Simulation summary

compound	symmetry	method	remark	result
Na2CdPt2O6	C2/m	DFT (r2SCAN)	-	electron density of states mass 2.8 m_e; effective density of conduction states at 300 K 1.2e+20 per cm³; distance to the next conduction band 0.38 eV; hole mass 2.6 m_e; hole density of states mass 3.0 m_e; effective density of valence states at 300 K 1.3e+20 per cm³
TaNb2C2	Immm	DFT (r2SCAN)	metallic, and in good metals electrons carry most of the heat	electronic thermal conductivity by Wiedemann Franz at 300 K 42 W/(m K); bulk over shear modulus 1.78; longitudinal sound speed 6.57 km/s; transverse sound speed 3.72 km/s; mean sound speed 4.14 km/s; Debye temperature 523 K; minimum lattice thermal conductivity 1.4 W/(m K)
K2LiPuCl6	P21/c	r²SCAN+U	-	mean Bader basin volume (K) 21.7 Å³; mean Bader basin volume (Li) 3.9 Å³; mean Bader basin volume (Pu) 20.2 Å³; mean Bader basin volume (Cl) 34.3 Å³
Na3Ho2SbSe6	C2/m	r²SCAN+rVV10	4f levels left out	energy above hull 8 meV/atom; density 5.51 g/cm³; formation energy with spin-orbit coupling -1.565 eV/atom